First-principles data

formula & space group & system & functional & remark & result \\
\hline
H-covered 2×2 InP(001) surface & - & reaction SiH4(g) + H* → SiH3* + H2(g) (exchange with a surface group; the molecule's H atom bonds to the surface group's H atom, and the rest of the molecule stays on the surface) at a surface P atom, one hydrogen bonded to each dimer, in-plane cell area 1.39 nm² & r2SCAN+rVV10 & - & ΔE_ZPE of the intrinsic activation barrier (adsorbed state → TS) -0.08 eV; ΔE_ZPE of the TS with respect to the separated reactants -0.04 eV; zero-point correction to E_ads before reaction 0.04 eV; difference in zero-point energy between the separated products and the separated reactants (products minus reactants) -0.11 eV \\
Cu3Al & Pmmn, no. 59 & Cu_Al, with lattice parameters ordered a < b & r2SCAN + dilute-defect thermodynamics with r2SCAN vibrations & not checked against measurements & log₁₀ of the thermal-equilibrium defect concentration per lattice site at 400 °C at exact stoichiometry -3.0; log10 c_eq (per lattice site) at 400 °C, Al-rich by 0.2 at.% -3.4; log10 c_eq (per lattice site) at 400 °C, Cu-rich by 0.2 at.% -2.6 \\
the reaction CHCCHCHC* → CHCCH* + CHC* on Cu(111) & - & - & harmonic transition-state theory on RPBE//rev-vdW-DF2 & - & log10 of the forward rate constant in s⁻¹ at 200 °C -5.1; log10 of the forward rate constant in s⁻¹ at 300 °C -1.7; log10 of the forward rate constant in s⁻¹ at 400 °C 0.7; lg(k_rev/s⁻¹) at 300 °C, site-normalised, unit coverages 7.3 \\
H2S adsorbed on bare ZrN(100) & - & coverage 0.73 per nm², intact & vdW-DF2 & the program warned about an electronic state; at best metastable, as a reacted form is lower in r2SCAN+rVV10 & min. d(S–Zr), adsorbate S to surface Zr 2.92 Å \\
HCHO(ads) → HCO(ads) + H(ads) on the Ru(10-15) surface & - & - & r2SCAN+rVV10//rev-vdW-DF2 & the same calculation in rev-vdW-DF2 missed its lab check & activation energy from the adsorbed reactant 0.19 eV; apparent activation energy relative to the gas-phase reactant -1.87 eV \\
amorphous Ga2O3 & - & O atom (bonded to 3 Ga at 1.82 to 2.07 Å), defect-free, quenched sample 4 & HSE06 on r2SCAN geometries & such values missed their lab check; a learned potential made the glass & NQCC C_Q for ¹⁷O 5.02 MHz \\
bare amorphous Al2O3 substrate & - & Si atom (in Cl2Si; bonded to 2 Cl, and to 2 O of the surface) of reacted SiCl4 (split into Cl2Si (on O) and 2 × Cl (on Al)), areal coverage of 0.90 per square nanometer & r2SCAN ΔSCF on r2SCAN+rVV10 geometries & its lab check passed, but had no case like this; one small patch, and a learned potential made the glass; other products may be lower & BE(Si 2p3/2) relative to E_vac of the surface prior to adsorption (single-line experimental calibration) 109.73 eV \\
AlH2(CH2CHCH2) adsorbed on Al/Co-terminated CoAl(110) & - & - & optB88-vdW//rev-vdW-DF2 & the same calculation in rev-vdW-DF2 missed its lab check; some starts fell apart, so it may be short-lived & adsorption energy (negative values indicate binding) -3.44 eV; ΔE_f (vs. Al(s), CH4(g), H2(g)) 0.47 eV \\
non-crystalline InGaZnO4 & - & Zn atom (bonded to 4 O at 1.95 to 2.10 Å), defect-free quenched configuration #2 & LAK on r2SCAN geometries & such values missed their lab check; a learned potential made the glass & nuclear quadrupole coupling constant C_Q of ⁶⁷Zn 20.3 MHz \\
gaseous AlMe3(AsH3) & - & name: (arsine)trimethylaluminium & ωB97M-V without VV10//ωB97X-D3(BJ) & not checked against measurements & isotropic static electronic polarizability 15.2 Å³ \\
substitutional F on the O site in amorphous Ga-Zn-O (Ga:Zn = 1:5) & - & averaged over 4 sites with the defect anion coordinated by 1 Ga and 2 Zn, E_F at the CBM, referenced to ½F2 and ½O2 & HSE06 & a learned potential made the glass; not checked against measurements & formation energy of the defect in the +1 charge state -0.54 eV \\
one Ru adatom on O/W(110) (θ_O = 0.5 ML, 2×1 order, O in threefold hollows) & - & - & transition-state theory on RPBE with r2SCAN+rVV10's prefactor & the same calculation in r2SCAN+rVV10 missed its lab check on barriers; the search for paths was incomplete; the adatom is metastable, as it's lower once it enters or rearranges the surface & single-path hopping rate in the most favorable direction at 25 °C 3.2e-05 s⁻¹; single-path hopping rate in the most favorable direction at 100 °C 0.089 s⁻¹; single-path hopping rate in the most favorable direction at 250 °C 750 s⁻¹; single-path hopping rate in the most favorable direction at 400 °C 110000 s⁻¹ \\
Mo2N & I41/amd & free-standing 0.79 nm thick (001) film, 12 atomic layers, 300 K, current along the less conductive in-plane <100> axis & PBEsol on rescaled r2SCAN geometries & not checked against measurements & ballistic conductance per unit width for a Fermi level shift of -0.2 eV 6.96 G₀/nm; ballistic conductance per unit width for a Fermi level shift of -0.1 eV 5.48 G₀/nm; ballistic conductance per unit width for a Fermi level shift of +0.1 eV 4.45 G₀/nm; ballistic conductance per unit width for a Fermi level shift of +0.2 eV 5.49 G₀/nm \\
the product complex of the gas-phase ligand exchange IrCl(CO)3 + Al(CH3)3 → Ir(CH3)(CO)3 + Al(CH3)2Cl & - & singlet & ωB97M-V//ωB97X-D3(BJ) & not checked against measurements & enthalpy at 298 K with respect to the infinitely separated reactants -123.2 kJ mol⁻¹ \\
Al_Si at the (112)[1-10] symmetric tilt grain boundary in C11b MoSi2 & - & solute coverage of one atom per 0.82 nm² & RPBE & not checked against measurements & minimum segregation energy over all sites, relative to a substitutional site in bulk MoSi2 (negative if bound) -0.09 eV \\
gaseous Al(SH)2 & - & name: bis(sulfanyl)aluminium & CCSD(T)//ωB97X-D3(BJ) & not checked against measurements & VIE 7.99 eV; AIE 7.16 eV; electron affinity (vertical) 1.58 eV; adiabatic electron affinity 2.03 eV; anion vertical detachment energy 2.38 eV \\
OH-terminated amorphous TiO2 (4.1 OH nm⁻²) & - & reaction O-H* + HfCl4 → O-HfCl3* + HCl at a full inhibitor layer of butylphosphonic acid (bound by BuPO3H2 + OH* → PC4H10O3* + H2O; 3.4 per nm²), cell footprint 1.46 nm², gas pressure set to 10 Pa & transition-state theory on HSE06-D3(BJ)//r2SCAN+rVV10 & not checked against measurements; a surface atom is drawn up, over an unknown barrier; from a constrained structure, not a true saddle; one patch of a glass that a learned potential made; with estimated vibrations & log10 of the forward rate constant from the adsorbed state (s⁻¹) at 250 °C -19.1 \\
amorphous multicomponent oxide with In, Ga and Zn cations in a mole ratio of 4:2:3 & - & O atom (bonded to 3 In and 1 Ga at 1.84 to 2.39 Å), defect-free quenched configuration #1 & r2SCAN & such values missed their lab check; a learned potential made the glass & NQCC C_Q for ¹⁷O -2.67 MHz; EFG asymmetry parameter η 0.44 \\
Si(111) covered by 1 ML H (one per top Si atom) & - & etch step (*Si)SiH(OH)2 + HF(g) + H2O(g) → *SiH + H2O(g) + SiHF(OH)2(g) (HF breaking the last Si-Si back bond, with H2O as the proton's relay), A = 1.15 nm² per surface cell & RPBE//r2SCAN+rVV10 & not checked against measurements & coadsorption energy of the two molecules before reaction (negative = bound) -0.58 eV; reaction energy ΔE = E(separated products) − E(separated reactants) -1.53 eV; reaction energy before product desorption, relative to the separated reactants -1.44 eV; total desorption energy of both volatile products -0.10 eV \\
NiAl & Pm-3m, no. 221 & freestanding 1.07-nm-thick (111)-oriented thin film, ordered array of 7.1 fluorine adatoms per nm² on the upper face of 13 atomic layers ending in aluminum on both sides & RPBE on rescaled r2SCAN geometries & this method missed its lab check on elements' work functions & work function Φ averaged over both faces 5.82 eV \\
InGaZnO4 (R3m) with Hf on 11.1% of the Ga sites (1.4×10²¹ cm⁻³) & - & crystal with Ga and Zn in separate layers, periodic array of neutral dopants, at the undoped r2SCAN lattice, no spin-orbit coupling & TASK on r2SCAN geometries & the same calculation in HSE06 missed its lab check & rigid-band blue shift of the absorption edge of the undoped host at the same electron density 1.265 eV; optical effective mass of the undoped host in the rigid-band approximation at the same electron concentration 0.476 m₀; unscreened plasmon energy of the undoped host at matched electron density in the rigid-band approximation (RBA) 1.99 eV \\
SiI adsorbed on the Si-terminated TiSi(210) surface (b < c < a) & - & - & rev-vdW-DF2 & - & shortest bond from adsorbate Si to surface Si 2.47 Å; minimum bond length from adsorbed-species silicon to surface titanium 2.52 Å; minimum bond length from adsorbed-species iodine to surface titanium 2.85 Å; silicon–iodine bond length in the adsorbate 2.74 Å \\
Al3Sc & Pm-3m, no. 221 & Fe solute atom at an Al lattice site, coherent TB on (111), & PBEsol on r2SCAN geometries & not checked against measurements & E_seg at the site nearest the fault plane, negative for binding -0.131 eV \\
the gas-phase abstraction RhCl(PF3)2 + H → Rh(PF3)2 + HCl & - & - & transition-state theory with Eckart tunneling on PBE0-D3(BJ)//ωB97X-D3(BJ) & not checked against measurements; in ωB97M-V at 300 °C it's limited by collisions, so only an upper bound; part of the path wasn't followed, so the barrier may be higher; overstated, as the saddle lies below the reactants & log10(k_∞/cm³ molecule⁻¹ s⁻¹) at 100 °C -8.7; log10(k_∞/cm³ molecule⁻¹ s⁻¹) at 200 °C -8.6; log10(k_∞/cm³ molecule⁻¹ s⁻¹) at 300 °C -8.6; log10(k_∞/cm³ molecule⁻¹ s⁻¹) at 400 °C -8.5 \\
gas-phase reaction CoCp(CO) + Si(OH)(CH3)(OSiH3)2 → CoH(OSi(CH3)(OSiH3)2)Cp(CO) & - & second reactant: a molecular model of a silanol beside a methyl; surface modeled: a low-k organosilicate & transition-state theory with Eckart tunneling on ωB97M-V//ωB97X-D3(BJ) & not checked against measurements; needs a change of spin, so may be far slower & log₁₀ reaction probability per collision (100 °C, singlet surface, high-pressure limit) -19.7; log₁₀ reaction probability per collision (200 °C, singlet surface, high-pressure limit) -17.4; log₁₀ reaction probability per collision (300 °C, singlet surface, high-pressure limit) -15.9; log₁₀ reaction probability per collision (400 °C, singlet surface, high-pressure limit) -14.7 \\
4H-SiC & P6_3mc, no. 186 & W_Si, at the 2a Wyckoff position with 4 C nearest neighbours, average distance 1.88 Å & HSE06 & - & PL FWHM (300 K, hole capture, initial charge 0) 0.43 eV \\
vacuum-separated Hf0.5Zr0.5O2 (110) slab containing 8 cation planes and constructed from the non-centrosymmetric orthorhombic structure (space group Pca2_1) & - & polar axis c, Hf and Zr in alternate planes, with 1 × (3 O replaced by 2 N) on each face per 37 Å² cell & one-shot HSE06 on r2SCAN+rVV10 orbitals and geometries & not checked against measurements; the k-mesh can miss a band edge & depth of the bulk conduction band minimum below the higher of the two surface vacuum levels 0.94 eV; electron affinity from the bulk CBM at the surface with the lower vacuum level 0.59 eV \\
HfSiO4 & I41/amd & Bi on Hf's site, in its lowest form at each charge & DD-r2SCAN & not checked against measurements & relaxation volume of the defect with charge 0 7.3 Å³ \\
the aqueous cleavage of the B-O bond of [B(OH)F2-OSiH3]⁻ (a cluster model of borosilicate glass) by OH⁻ & - & 3 further explicit waters, etchant at 1 mol/L, dissociative path & ωB97M-V/SMD//B3LYP-D4 & this method missed its lab check; continuum solvation is poor at so high a charge & electronic energy of the reactant complex relative to the isolated reactants -37.4 kJ mol⁻¹; electronic energy of the first transition state relative to the separated reactants (B-O breaks) 25.4 kJ/mol; electronic energy of the intermediate relative to the separated reactants (with the bond broken and nothing in its place) 9.8 kJ/mol; electronic energy of the second transition state relative to the separated reactants (B-O forms and H transfer) 23.5 kJ/mol; E_elec(PC) rel. to isolated reactants -65.5 kJ mol⁻¹ \\
Si3N4 & P6_3/m, no. 176 & β-Si3N4 structure, equibiaxial tensile strain in the (10-10) plane, out-of-plane lattice relaxed & r2SCAN & - & lowest Christoffel eigenvalue ρv² over all propagation directions (13% biaxial strain) 53.1 GPa \\
layered hexagonal (held flat) GaN with Ca on 25% of the cation sites and Ta on 12.5% of the cation sites & - & stress-free, one quasi-random Ga30Ca12Ta6N48 cell & r2SCAN+rVV10 & - & ECN of N 3.8; d_mean(N), bond length 2.043 Å \\
TS for the gas-phase reaction of Si(OCH3)3(CH2CH2CH3) with SiH3OH to give Si(OCH3)2(OSiH3)(CH2CH2CH3) and CH3OH & - & singlet path; second reactant: a molecular model of a lone silanol, in its smallest model; surface modeled: silica & ωB97X-D3(BJ) & - & r(Si–O) for the bond being broken 1.83 Å; order of the breaking silicon-oxygen bond from Mayer analysis 0.75; r(H–O) for the bond being broken 1.27 Å; order of the breaking hydrogen-oxygen bond from Mayer analysis 0.36; bond-forming Si···O distance 1.94 Å; Mayer bond order of the forming Si-O bond 0.66 \\